First-principles data

| Compound | Space group | Case | Theory | Result |
|---|---|---|---|---|
| Zr2S | Pnnm, no. 58 | - | r2SCAN | second-highest principal plasma energy divided by the highest 0.65; total solar absorptance of a smooth, flat surface 43 %; T_vis (daylight, 10 nm thick film) 22 %; plasmonic figure of merit −ε′/ε″ at 633 nm 0.00; power reflection coefficient at 633 nm 55 %; polarization-dependent reflectance difference (633 nm) 5 points |
| Ni12Fe3Nb | Im-3m, no. 229 | (110) facet | r2SCAN | specific surface energy 2.58 J/m^2 |